First-principles data

DFT-r2SCAN predicts that magnesium silicofluoride in R-3, rhombohedral has an enthalpy of formation of -3.6 eV atom⁻¹.

DFT (LDA) predicts that V8Sc12C19 in R-3m, rhombohedral has an enthalpy of formation of -0.6 eV atom⁻¹.

r2SCAN+U predicts that Ni5Ba4K2TeO18 in P-3m1, trigonal has an enthalpy of formation of -1.7 eV atom⁻¹.

DFT-PBEsol gives CdMg2F6 in P-31m, trigonal an enthalpy of formation of -3.1 eV atom⁻¹.